BaPd2P4(100) surface in No. 139, 3.4 Å film
functional: DFT-r2SCAN
work function φ: 4.7 eV

CaNiSiGe2(100) surface in No. 107, 8.4 Å film
functional: DFT-PBEsol
work function φ: 4.2 eV

Li2MgIn(110) surface in No. 225, 9.4 Å film
functional: DFT-PBEsol
work function φ: 3.7 eV

Ca3Zn2Ge4(010) surface in No. 12, 6.3 Å film
functional: optB88-vdW
work function φ: 3.8 eV

Rh3Pt(0001) surface in No. 194, 4.4 Å film
functional: DFT (LDA)
work function φ: 5.7 eV

NbW5Mo4(110) surface in No. 123, 4.5 Å film
functional: DFT-PBEsol
work function φ: 4.6 eV

TiAl2(100) surface in No. 59, 7.7 Å film
functional: r2SCAN+rVV10
work function φ: 3.8 eV

LaRh2Zn5 in Immm, (010) surface, 3.7 Å film
functional: HSEsol
work function φ: 3.9 eV

lanthanum diantimonide (LaSb2) in No. 14, (010) surface plane, 10.9 Å film
functional: DFT-r2SCAN
work function φ: 3.7 eV

YScSb(100) surface in No. 129, 6.4 Å film
functional: DFT-HSE06
work function φ: 3.5 eV

Ag3ZnIn8, slab cut parallel to the (111) plane, about 11 Å thick, with Al for the outermost In
functional: DFT-r2SCAN
work function φ: 4.2 eV

HfTaSi2C4 in P3m1, (11-20) surface, 4.9 Å film
functional: DFT-r2SCAN
work function φ: 3.8 eV

PtN2 in Pa-3, (001) surface, 7.2 Å film
functional: DFT-PBEsol
work function φ: 5.1 eV

Co2PtNi3Al6, (100) film, about 12 Å thick ({102} on the underlying tetragonal axes), with Ru for the outermost Co
functional: DFT-PBEsol
work function φ: 4.9 eV

TaPd8(100) surface in No. 139, 16.5 Å film
functional: DFT-HSE06
work function φ: 4.7 eV

ZrTiN(010) surface in No. 12, 6.3 Å film
functional: HSEsol
work function φ: 3.1 eV

CrCo2Ge Heusler alloy(110) surface, 4.0 Å film
functional: DFT-r2SCAN
remark: doubtful
work function φ: 4.4 eV

AuIn6Bi2 in P2/m, (110) surface, 7.6 Å film
functional: DFT-r2SCAN
remark: doubtful
work function φ: 4.0 eV

Ca4IrZn in C2/c, (001) surface, 11.0 Å film
functional: DFT-HSE06
work function φ: 2.9 eV

TiPdAl(10-10) surface in No. 194, 3.8 Å film
functional: r2SCAN+SOC
work function φ: 4.5 eV

Ba2Ag2CoO2Se2 in I4/mmm, (100) surface, 6.0 Å film
functional: DFT-r2SCAN
work function φ: 3.7 eV

Ba2Au6Ge3(10-10) surface in No. 189, 6.8 Å film
functional: DFT-PBEsol
work function φ: 3.1 eV

ZnAl(100) surface in No. 129, 4.2 Å film
functional: HISS
remark: doubtful
work function φ: 4.1 eV

Ti3Ni, slab cut parallel to the (001) plane, about 8 Å thick
functional: DFT-PBEsol
work function φ: 4.0 eV

Ru2BiO6(11-20) surface in No. 162, 5.2 Å film
functional: DFT-PBEsol
work function φ: 5.4 eV

La4CuZn(110) surface in No. 123, 7.9 Å film
functional: DFT-r2SCAN
work function φ: 2.8 eV

ScAu3(001) surface in No. 59, 10.0 Å film
functional: TM
work function φ: 4.4 eV

Pd2NiGe4(11-20) surface in No. 166, 3.9 Å film
functional: DFT-r2SCAN
work function φ: 4.8 eV

Fe9PtPd2(0001) surface in No. 164, 19.1 Å film
functional: DFT-r2SCAN
work function φ: 4.9 eV

Nb4Au(100) surface in No. 12, 6.7 Å film
functional: DFT-r2SCAN
work function φ: 3.5 eV

Nb3Ru4Cu(100) surface in No. 139, 11.0 Å film
functional: r2SCAN+rVV10+SOC
work function φ: 4.6 eV

SrCa2Au3 in P4/mmm, (110) surface, 5.1 Å film
functional: DFT-r2SCAN
work function φ: 2.5 eV